DFT results

With r²SCAN+rVV10, we obtain for a free-standing ZrO₂ slab (parent phase: monoclinic P21/c, orientation: (111), cation layers: 5) (1x2 slab supercell without adsorbates) (remark: not checked against measurements) a surface stress along the 7.33 Å cell edge (tensile positive) of 4.41 N/m, a surface stress f⊥ (perpendicular to the 7.33 Å cell edge, positive for tension) of 1.79 N/m and an absolute shear surface stress along the 7.33 Å lattice vector of 1.36 N/m.